According to rev-vdW-DF2, PbSeO3 (P21/m) (+1% uniaxial strain along [100]) has an electron effective mass m* of 0.49 mₑ.
At the DFT (PBE) level, GeSi2O6 (C222) (remark: doubtful) shows a min. Ge–1NN distance of 1.744 Å and a longest Ge bond length in the first coordination shell of 1.744 Å.